SOGGA gives CuZnTe2 (P3m1, #156) a power reflection coefficient at 589 nm of 10.27 %, a refractive index at 589 nm of 1.873, an imaginary part of the refractive index at 589 nm of 0.309, a refractive index at 193 nm of 1.438 and an imaginary part of the refractive index at 193 nm of 2.240.